Calculations on the recoil ejection of Br from the surface of OH-covered amorphous HfO2 (6.7 nm⁻²) whose OH was then replaced by Br at 3.3 nm⁻² (Br atom 2.00 Å below the topmost atom, with 2 Br-Hf bonds to the surface, 6.526 eV recoil along the outward surface normal, 1.19 nm² cell, 0 K, single trajectory) with r2SCAN molecular dynamics (remark: a learned potential made the glass) yield an instantaneous Ek of Br in the surface-normal direction at 13.3 fs of 5.84 eV, an instantaneous Ek of Br in the surface-normal direction at 26.8 fs of 4.83 eV, an instantaneous Ek of Br in the surface-normal direction at 43.3 fs of 3.85 eV, an instantaneous Ek of Br in the surface-normal direction at 59.8 fs of 3.15 eV, an instantaneous Ek of Br in the surface-normal direction at 79.3 fs of 2.57 eV and an instantaneous Ek of Br in the surface-normal direction at 100.3 fs of 2.15 eV.
With r2SCAN+rVV10//rev-vdW-DF2, we obtain for decomposition of adsorbed Mo(CH2CHCHCH2)(CH2CHCCH2) to adsorbed Mo(CH2CHCHCH2) and adsorbed CH2CHCCH2 on Mo(110) with 8.0 preadsorbed O atoms per nm² (A = 1.12 nm²) (remark: this method puts whole depositions too far uphill; the layer rearranges into a higher form than its reference, and a lower one may exist) a reaction energy E_rxn, non-interacting separate adsorbates of 0.06 eV.
With ωB97M-V//ωB97X-D3(BJ), we obtain for the gas-phase protolysis Ta(CH3O)4(NH2) + NH3 → Ta(CH3O)3(NH2)2 + CH3OH (remark: this method missed its lab check on activation energies; the saddle lies below the separated products) a singlet TS enthalpy relative to isolated reactants (T = 298 K) of 15.7 kJ/mol.
With DFT (r2SCAN), we obtain for Fe on Ga's site at the perfect screw dislocation in GaAs (F-43m) (Burgers vector 1/2⟨110⟩, line along ⟨110⟩, core structure: glide set, reconstructed with a double period, one defect per 16.0 Å of line) a d_min(Fe–X) in bulk, X = any neighboring atom, charge state -1 of 2.42 Å, a Löwdin atomic charge on Fe in the bulk (q = -1) of 0.96 e and a Hirshfeld moment on the Fe atom in the bulk crystal (q = -1) of 3.33 Bohr magnetons.
Calculations on the reaction HI(g) → I(surface) + 1/2 H2(g) on Rh(111) surface carrying 1.3 adsorbed iodine atoms per nm², with no termination before adsorption (cell area 0.75 nm²) with RPBE//r2SCAN+rVV10 (remark: r2SCAN+rVV10 missed its lab check; its electronic state is in doubt; r2SCAN+rVV10's magnetism here may be an artefact) yield an integral reaction energy at this coverage, averaged from zero coverage of -1.58 eV.
Calculations on the elementary step SiHCl3* → SiCl3* + H* on tetragonal WSi2(112) (Si termination) with CO pre-adsorbed at 9.6 per nm² (A = 1.24 nm²) with r2SCAN+rVV10//rev-vdW-DF2 (remark: the same calculation in rev-vdW-DF2 missed its lab check on clean surfaces' barriers; the surface itself rearranges; the layer rearranges into a lower form than its reference; the layer has a lower arrangement that the search missed; the barrier may be far too high, as the path may not begin at the reactant's lowest pose; the saddle has no imaginary mode on a rigid slab; a structure isn't fully relaxed; counts from the reactant's rearranged layer; the top may be too high, as its layer is in a higher form than the reactant's; the search may have missed a lower arrangement of the layer; may include a further rebuilding of the surface; the layer is metastable; the saddle is mainly another motion than the bond's breaking) yield an activation energy from the adsorbed reactant of 1.68 eV.
Calculations on interstitial Fe in c-BN (charge state +1, 1 unpaired electron, free-carrier scattering neglected, defect concentration 1 × 10²⁰ cm⁻³) with r2SCAN + T-matrix and Boltzmann transport (remark: this method missed its lab check on dopants that give free carriers; the defect's scattering is probably a little low; leaves out scattering by the defect's spin or reorientation; rough, as an atom is too loosely held to be harmonic) yield an average inverse phonon lifetime due to defects at 3 THz of 71 ns⁻¹, an average inverse phonon lifetime due to defects at 4 THz of 41 ns⁻¹, an average inverse phonon lifetime due to defects at 6 THz of 700 ns⁻¹, an average inverse phonon lifetime due to defects at 8 THz of 380 ns⁻¹, an average inverse phonon lifetime due to defects at 12 THz of 310 ns⁻¹ and an average inverse phonon lifetime due to defects at 16 THz of 200 ns⁻¹.
Calculations on the splitting of surface-bound HN(CH3)2 into surface-bound N(CH3)2 and one hydrogen adatom on the molybdenum/silicon-terminated (110) face of tetragonal MoSi2 with harmonic transition-state theory on RPBE//rev-vdW-DF2 yield a 200 °C forward rate constant, log10(k/s⁻¹) of 0.6, a 300 °C forward rate constant, log10(k/s⁻¹) of 2.9, a 400 °C forward rate constant, log10(k/s⁻¹) of 4.5, a common logarithm of the rate constant of the back reaction in s⁻¹ per site, at 300 °C and unit coverages of 3.5 and a log10 of the reactive sticking coefficient at 300 °C of -10.6.
Calculations on the reaction Si-C + HCl → Si-Cl + H-C of one molecule with one Si-C bond in SiOCN (amorphous, 11 at% H, model formula Si40O40N18C10H14) (average of 3 typical bonds) with r2SCAN+rVV10 (remark: barely checked against measurements; the glass is a bond-switching model; probably about 0.2 eV too low, to judge by coupled cluster on molecules; many such bonds gave no path; at some sites a higher saddle may lie on the way) yield a transition-state energy relative to the gas-phase molecule and pristine glass of 1.68 eV and a transition-state energy above the molecule's lowest state beside the bond of 2.13 eV.
With r2SCAN-D4/SMD//B3LYP-D4, we obtain for Si-O bond breaking by HF2⁻ in the water-solvated Si(CH3)(OH)2-OSiH3 cluster model of a low-permittivity organosilicate (plus 2 explicit H2O, etchant conc. 1 M, proceeding associatively) (remark: this method missed its lab check; the change with temperature is unreliable) a log10 of the Eyring rate constant per bond (s⁻¹) at 80 °C and 1 M etchant of 3.6.
With r2SCAN+rVV10, we obtain for the reaction O-H* + (O)2Zr(NEtMe)2* → (O)3Zr(NEtMe)* + HNEtMe (later ligand exchange; following O-H* + Zr(NEtMe)4 → O-Zr(NEtMe)3* + HNEtMe and then O-H* + O-Zr(NEtMe)3* → (O)2Zr(NEtMe)2* + HNEtMe; the grafted Zr is bonded to four O of the surface) on hydroxylated monoclinic ZrO2(-111) surface bearing 4.5 bridging OH per nm² (simulation cell of area 1.33 nm²) (remark: not checked against measurements; may be largely strain; the initial surface has a lower form) a ΔE_rxn (to separated products) of 1.47 eV and a reaction energy excluding product desorption of -0.06 eV.
Calculations on a Si dangling bond with N, N, O back bonds plus an extra NH2, near the interface of Si4O5N2 and Si(001) (4.1 Å from interface 1 on the amorphous Si4O5N2 side) with hybrid DFT (HSE06) (remark: one site in one model; the passivant also bonds to other atoms) yield a net magnetic moment (spin only) in charge state 0 of 0.00 Bohr magnetons.
With optB88-vdW//rev-vdW-DF2, we obtain for the I adatom on Ir(111) at an initial EtCp coverage of 1.9 nm⁻² (A = 1.61 nm²) (remark: the same calculation in rev-vdW-DF2 missed its lab check on clean surfaces; the clean surface's cell may differ in width) an adsorption energy difference from the bare surface (positive if weaker) of 0.21 eV.
Calculations on an O dangling bond (backed by three Hf) with added H near the interface of amorphous HfO2 on monolayer MoS2 (1.5 Å into the amorphous HfO2 from interface 2) with r2SCAN+rVV10 (remark: one site in one model; the defect moves or rebonds away from this site; a lower structure may be missing; not checked against measurements) yield an atomic H binding energy (positive if bound), EF at the VBM of single-layer MoS2 of 4.59 eV.
Calculations on an O atom (bonded to 1 Ga and 3 Zn; 3.85 Å from the defect) at an O vacancy (charge +2; the missing O was bonded to 1 Ga and 3 Zn; nearest metals Zn at 2.1 Å, Ga at 2.3 Å, Zn at 2.5 Å, Zn at 2.7 Å and Zn at 2.9 Å) in Ga-Zn-O in the amorphous phase (Ga:Zn at. ratio 1:2) with DFT (r2SCAN) (remark: such values missed their lab check; a learned potential made the glass; includes a lasting rearrangement of the glass; the sign means little, as η is near 1) yield a ¹⁷O quadrupole coupling constant (C_Q) of 3.07 MHz and an asymmetry parameter η of the electric field gradient tensor of 0.90.
With hybrid DFT (HSE06), we obtain for a Ga vacancy near the Al2SiO5/GaN(0001) interface (Ga-polar (0001) GaN/Al2SiO5 interface 1, 6.1 Å deep in GaN, 4 N neighbours, EF = E_VBM(GaN), referenced to α-Ga) (remark: one site in one model; a broken-symmetry spin state; a hybrid's energy for a metal is a doubtful reference; not checked against measurements) an E^f (q = +1) of 7.14 eV.